DD-PBE0 on HSE06 geometries gives Ba on Hf's site next to a vacancy of O in monoclinic HfO2 (space group P21/c) (charge +1, spin 1/2, on the O site with 3 Hf at a mean 2.08 Å, about C1 symmetry, nucleus: Ba with 8 O at 2.40 to 3.35 Å, part of the defect, 2.42 Å from the atom with the most spin) (remark: this charge is never the stable one; the isotropic part lacks core polarization) an isotropic ¹³⁷Ba hyperfine coupling a of 104 MHz and an anisotropic ¹³⁷Ba hyperfine parameter b (A∥ = a + 2b) of 41.8 MHz.